Task: estimate the r²SCAN on r²SCAN+rVV10 geometries result for intact adsorbed SiMe3Cl on hydroxylated monoclinic HfO2(-111), with 2.3 terminal OH, 2.3 bridging OH and 2.3 H2O per nm² (coverage 0.76 per nm²).
Answer: adsorption-induced vacuum level shift ΔE_vac (relative to the surface without adsorbate) -0.60 eV

Task: estimate the r²SCAN on r²SCAN+rVV10 geometries result for intact adsorbed SiH3(NEt2) on SiO2(101) (α-cristobalite, single SiOH: 4.9 nm⁻²) (coverage 0.61 per nm²).
Answer: adsorption-induced vacuum level shift ΔE_vac (relative to the surface without adsorbate) -0.40 eV

Task: estimate the r²SCAN on r²SCAN+rVV10 geometries result for reacted O3 (split into H2NO (with NH2 from the slab, with no bond to the surface) and O2 (on Si)) on β-Si3N4(10-10) with 4.5 NH2 and 4.5 NH per nm² (coverage 0.76 per nm²) (remark: other products may be lower).
Answer: adsorption-induced vacuum level shift ΔE_vac (relative to the surface without adsorbate) 0.38 eV

Task: estimate the r²SCAN on r²SCAN+rVV10 geometries result for intact adsorbed Si2Cl6 on hydroxylated (-111) face of monoclinic-phase ZrO2 bearing 4.5 bridging OH groups per square nanometer (coverage 0.75 per nm²) (remark: partly dissociated, with a bond stretched by over 18%; a bond of the surface opens).
Answer: adsorption-induced vacuum level shift ΔE_vac (relative to the surface without adsorbate) 1.15 eV

Task: estimate the r²SCAN on r²SCAN+rVV10 geometries result for reacted XeF2 (split into Xe (with no bond to the surface) and 2 × F (on Si)) on fully Cl-covered Si(111) (one terminal Cl per top Si) (coverage 0.87 per nm²) (remark: other products may be lower).
Answer: adsorption-induced vacuum level shift ΔE_vac (relative to the surface without adsorbate) 0.29 eV

Q: What does r²SCAN on r²SCAN+rVV10 geometries give for intact adsorbed H2O2 on hydroxylated α-Al2O3(0001) (15.3 bridging OH/nm²) (coverage 0.73 per nm²)?
A: The adsorption-induced vacuum level shift ΔE_vac (relative to the surface without adsorbate) is 0.16 eV.